First-principles data

We ran PBEsol on the La2PdCu(010) surface (Amm2) (5.9-Å-thick slab) and found that its workfunction is 3.2 eV.
We ran r2SCAN+SOC on the Sc2TeSe(11-20) surface (P-6m2) (7.7-Å-thick slab) and found that its workfunction is 3.4 eV.
We ran LDA on the TiNi3Zn2(10-10) surface (P-3m1) (7.1-Å-thick slab) and found that its workfunction is 4.2 eV.
We ran HSE12s on the (10-10) surface of Ca2YGa6 (P6/mmm) (6.3 Å film) and found that its workfunction is 4.0 eV.
When a (010) film of Fe5Ni (about 15 Å thick ({110} on the underlying cubic axes), with Mn for the outermost Fe) is calculated with r²SCAN (remark: doubtful: the result may owe much to the strain of another method's geometry), the workfunction is 3.9 eV.
When the Sn4Bi2P(10-11) surface (R-3m) (11.0-Å-thick slab) is calculated with vdW-DF-cx, the workfunction is 4.0 eV.
We ran PBEsol on the (110) surface of IrRhCoAl3 (P4mm) (4.2 Å film) and found that its workfunction is 4.8 eV.
We ran HSE06 on a (100) film of Sc4FeCo3 (about 9 Å thick ({110} on the underlying cubic axes), with Ir for the outermost Co) (remark: doubtful) and found that its workfunction is 4.2 eV.
When the hexagonal MgB2(10-11) surface (8.5-Å-thick slab) is calculated with PBEsol, the workfunction is 3.6 eV.
We ran PBEsol on the Nb2Rh3Zn(110) surface (P4/mmm) (6.1-Å-thick slab) and found that its workfunction is 4.6 eV.
We ran PBEsol on the Sr2ZnAl3(010) surface (Cm) (7.0-Å-thick slab) and found that its workfunction is 3.1 eV.
We ran r²SCAN on the (001) surface of CrCo (Pmma) (8.6 Å film) and found that its workfunction is 4.3 eV.
We ran v2-sregTM on a (10-10) film of HfZr2C3 (about 11 Å thick ({211} on the underlying cubic axes), with Ge for the outermost C) and found that its workfunction is 4.7 eV.
When the (110) surface of Ti4FeRh (P4/mmm) (4.2 Å film) is calculated with HSE06, the workfunction is 4.1 eV.
When the CrB-type YGe(110) surface (15.8-Å-thick slab) is calculated with r²SCAN, the workfunction is 2.3 eV.
We ran r²SCAN on the (100) surface of Ta2Nb (I4/mmm) (6.6 Å film) and found that its workfunction is 3.9 eV.
When a two-dimensional crystal of TiVSnS6 (R3) (1-layer) is calculated with r2SCAN+rVV10 (remark: doubtful), the workfunction is 5.9 eV.
We ran GAM on the (100) surface of CaAg2Ga2 (P4/nmm) (4.3 Å film) and found that its workfunction is 3.8 eV.
We ran r²SCAN on the Pd7SnGe2(100) surface (I4/mmm) (6.0-Å-thick slab) and found that its workfunction is 4.6 eV.
We ran LDA on the V4AlC2P(11-20) surface (P-6m2) (5.9-Å-thick slab) and found that its workfunction is 4.5 eV.
When the IrIn2O6(001) surface (P42/mnm) (14.7-Å-thick slab) is calculated with r2SCAN+D3(BJ), the workfunction is 4.7 eV.
When the ScAl2Si(100) surface (I-4m2) (9.7-Å-thick slab) is calculated with HSE06, the workfunction is 3.9 eV.
We ran r²SCAN on the LaGa3Al(100) surface (I4mm) (6.7-Å-thick slab) and found that its workfunction is 4.0 eV.
We ran HISS on the (010) surface of AgTeSe4 (P2/c) (7.9 Å film) and found that its workfunction is 6.1 eV.